Calculated properties

Calculations on the band of the antisymmetric Hf-Cl stretch of Cl bonded to Hf (mixed with the symmetric Hf-N stretch of NH2 bonded to Hf and Si; one mode per cell) at the reacting site after the step N-H* + HfCl4 → N-HfCl3* + HCl on NH<sub>2</sub>-terminated α-cristobalite SiO<sub>2</sub>(101) (4.9 NH<sub>2</sub>/nm²) (slab model with a cell area of 1.6 nm²) with PBEsol (remark: not checked against measurements; one of several forms of this termination; the product may have lower forms; less sure, as it couples to atoms that were held; rough, from few k-points) yield an IR intensity per cell summed over both in-plane directions of 72 km/mol.
Calculations on the band of the bend of NH bonded to two Si (the highest in wavenumber of 3 such; one mode per cell) at the reacting site after the step N-H* + HfBr4 → N-HfBr3* + HBr on (0001)-oriented β-Si<sub>3</sub>N<sub>4</sub> with 6.0 NH<sub>2</sub> and 6.0 NH surface species per nm² (slab model with a cell area of 1.5 nm²) with PBEsol (remark: not checked against measurements; the product may have lower forms; rough, from few k-points) yield an IR intensity per cell summed over both in-plane directions of 370 km/mol.
With rev-vdW-DF2, we obtain for the band of the antisymmetric Rh-N stretch of N bonded to two C and two Rh (mixed with the skeletal bend at N bonded to two C and two Rh; one mode per cell) at the reacting site before the step NMe2* + H* → HNMe2 (earlier: HNMe2 dissociates at a bond to H) on pristine Rh(111) slab (slab model with a cell area of 1.0 nm²) (remark: not checked against measurements) an I<sub>IR</sub> per cell (E ⊥ surface) of 0.0 km/mol.
Calculations on the band of the C-Si stretch of SiH2 bonded to C and Cl (mixed with the Si-C stretch of C bonded to four Si; one mode per cell) at the reacting site after the step SiH2Cl2(g) → SiH2Cl* + Cl* (at the two atoms of one dimer (bare Si and bare C)) on (001) face of silicon (2×1 structure, rest of the surface covered with H) (slab model with a cell area of 2.4 nm²) with rev-vdW-DF2 (remark: not checked against measurements; the product may have lower forms) yield an I<sub>IR</sub> per cell (E ⊥ surface) of 45 km/mol.
With r2SCAN+rVV10, we obtain for the band of the twist of NH2 bonded to two Hf (mixed with the wag of NH2 bonded to two Hf; 3 modes per cell) at the reacting site before the step N-H* + HfCl4 → N-HfCl3* + HCl on monoclinic HfO<sub>2</sub>(001) surface after amination, with 3.8 bridging NH<sub>2</sub> per nm² and 3.8 bridging OH per nm² (slab model with a cell area of 1.1 nm²) (remark: not checked against measurements) an I<sub>IR</sub> per cell (E ⊥ surface) of 5.5 km/mol.
Calculations on the band of the symmetric Si-C stretch of CH3 bonded to Si (one mode per cell) at the reacting site after the step O-H* + SiMe3(NMe2) → O-SiMe3* + HNMe2 on InGaZnO<sub>4</sub> (amorphous, surface OH: 6.9 nm⁻²) (slab model with a cell area of 1.2 nm²) with rev-vdW-DF2 (remark: not checked against measurements; one small patch, and a learned potential made the glass; the product may have lower forms) yield an I<sub>IR</sub> per cell (E ⊥ surface) of 1.9 km/mol.
Calculations on the band of the Ru-C stretch of CH bonded to two C and Ru (mixed with the skeletal bend at CH bonded to two C and Ru; one mode per cell) at the reacting site after the step RuCp2 → Ru(C5H5)* + C5H5* on O/Ru(0001) at θ = 1/4 ML, hcp hollow sites, (2×2) (slab model with a cell area of 1.0 nm²) with PBEsol (remark: not checked against measurements; the product may have lower forms) yield an I<sub>IR</sub> per cell (E ⊥ surface) of 0.0 km/mol.
Calculations on the band of the rock of CH3 bonded to Si (the 2nd highest in wavenumber of 3 such; 2 modes per cell) at the reacting site before the step O-SiMe3* + ZnEt2 → O-ZnEt* + SiMe3Et (earlier: SiMe3(NMe2) binds at O-H and loses NMe2 as HNMe2) on OH-terminated α-Al<sub>2</sub>O<sub>3</sub>(0001) with 15.3 bridging OH nm⁻² (slab model with a cell area of 1.4 nm²) with PBEsol (remark: not checked against measurements) yield an I<sub>IR</sub> per cell (E ⊥ surface) of 2.0 km/mol.
With PBEsol, we obtain for the band of the antisymmetric C-H stretch of CH3 bonded to Al and Mo (one mode per cell) at the reacting site after the step AlMe3 → AlMe2* + Me* on pristine Mo(110) slab (slab model with a cell area of 1.1 nm²) (remark: not checked against measurements; the product may have lower forms) an I<sub>IR</sub> per cell (E ⊥ surface) of 0.1 km/mol.